| Crystal | Space group | Case | Functional | Remark | Result |
|---|---|---|---|---|---|
| interstitial H in amorphous In-Sn-Zn-O with an In:Sn:Zn atomic ratio of 1:1:1 | - | mean over sites | HISS | a learned potential made the glass; not checked against measurements; some of its traps are shallow in r2SCAN, and may ionise in a larger cell | energy of a hydroxyl with two nearby trapped electrons relative to the hydride in charge state -1 -0.39 eV |
| CHNH2* → CHNH* + H* step on a η2-CuAl(001) slab with Al/Cu termination, Miller indices referred to axes b < c < a | - | - | r²SCAN+rVV10//rev-vdW-DF2 | the same calculation in rev-vdW-DF2 missed its lab check | forward activation barrier from the adsorbed reactant 1.08 eV |
| Si | - | Re in an interstitial position, charge 0, spin 1/2, about D2 symmetry, nucleus: Si with 4 Si at 2.35 to 2.39 Å and 1 Re at 2.72 Å, 2.72 Å from the atom with the most spin, mean of 2 alike, the lower in axial coupling's size of 2 such | r²SCAN on HSE06 geometries | - | spin density integrated over the atom's Voronoi cell 0.004 electrons |
| bare (001) surface of monoclinic WO3 | - | etch step *W + *OH + HF(g) → *W-F + H2O(g) (HF turning OH into H2O; once the site has reacted with 1 HF), 1.08 nm² cell | rev-vdW-DF2//r²SCAN+rVV10 | not checked against measurements; a better way to the gas may need less; the barrier may be largely the molecule's release from another site | highest overall barrier between any state and a later state, with the desorption step counted 2.05 eV |
| reaction Ru(MeCp)2* → Ru(MeCp)* + (MeCp)* on Ru(0001) precovered with 7.5 CO per nm² | - | 1.59 nm² cell | harmonic transition-state theory on r²SCAN+rVV10//rev-vdW-DF2 | the same calculation in rev-vdW-DF2 missed its lab check on clean surfaces' barriers; any barrier to entering the layer is left out; may be too fast, as any rise to the separated fragments isn't counted | log10 of the reactive sticking coefficient at 300 °C, neglecting site blocking by the layer -0.3 |
| H2* on CH-precovered Si-terminated t-WSi2(112) (4.8 CH per nm²) | - | 1.24 nm² cell | rev-vdW-DF2 | this method missed its lab check on clean surfaces; the surface itself rearranges | chemisorption or physisorption energy (negative if bound) -0.08 eV; adsorption energy difference from the bare surface (positive if weaker) -0.02 eV |
| wurtzite AlN | P63mc | Sb on N's site, charge +3, spin 3/2, about C3v symmetry, nucleus: N with 4 Al at 1.87 to 1.93 Å, 2.93 Å from the atom with the most spin, mean of 3 alike | r²SCAN on HSE06 geometries | the ground state is unsure | CQ(¹⁴N) -0.49 MHz; spin density integrated over the atom's Voronoi cell 0.142 electrons |
| cubic BAs | F-43m, No. 216 | Si atom occupying a B lattice site neighboring a C atom occupying an As lattice site, charge 0, atom: Si with 1 C at 1.89 Å and 3 As at 2.33 Å, part of the defect | HSE06 ΔSCF on r²SCAN geometries | such values missed their lab check; one k-point can split like atoms by about 0.3 eV; the frozen core may make Si's shifts 10 to 20% too large | Si 2p BE shift referenced to the silicon-on-boron defect with charge +1 -0.25 eV |
| a-InGaO (In:Ga = 3:1) | - | O atom (bonded to 3 In and 1 Ga; 3.47 Å from the defect) at an O vacancy holding one H (charge -1; as H on metal; the missing O was bonded to 4 In; nearest metals In at 1.7 Å, In at 2.3 Å, In at 2.4 Å, In at 2.7 Å and In at 3.2 Å) | r²SCAN | not checked against measurements; a learned potential made the glass; it may ionize in a larger cell; metals trap two of the electrons, and in HSE06 such forms are almost never as stable as charge +1; without the cell's charged background, about 0.2 eV higher per unit of positive charge; with the core hole its sign may differ | O 1s binding energy shift in the initial-state approximation, relative to the O mean in the pristine film 0.26 eV; ΔEB(O 1s, initial state) with respect to the same site in the defect-free cell 0.21 eV |
| one Si atom on free-standing monolayer 1H-WS2 with two S vacancies, one in each face and as close as they can be | - | at the transition state for passing through | r²SCAN+rVV10 | bonds of the sheet break open | net spin magnetic moment μs 0.00 μ_B |
| gaseous SiH3(OAc) | - | name: (acetato)silane | binary-encounter-Bethe (BEB) theory on G0W0 levels//ωB97X-D3(BJ) | not checked against measurements | kiz (Maxwellian, Te = 2 eV) 1.3e-16 m³/s; kiz (Maxwellian, Te = 3 eV) 1.4e-15 m³/s; kiz (Maxwellian, Te = 5 eV) 1.2e-14 m³/s; kiz (Maxwellian, Te = 10 eV) 7e-14 m³/s |
| the reactant complex of the gas-phase oxidative addition Pt(CH3)2 + SiHCl3 → PtH(SiCl3)(CH3)2 | - | singlet | ωB97X-D3(BJ) | - | entropy minus the summed entropies of the isolated reactants, all at 1 bar and 298 K -162.3 J/(mol K); length of the additional Pt-Cl bond between the two reactants 2.56 Å; Mayer bond order for the additional inter-reactant Pt-Cl bond 0.23; net Hirshfeld charge on the first reactant moiety 0.01 e |